DFT results

According to DFT-PBEsol, a random distribution of Ge on the Rh sublattice of Rh (metallic rhodium) [No. 225] (concentration of 2.9 per 100 host sites) has a minimum Ge–Ge nearest-neighbor distance of 2.91 Å, a shortest Ge–Rh distance of 2.56 Å and a minimum Rh–Rh nearest-neighbor distance of 2.63 Å.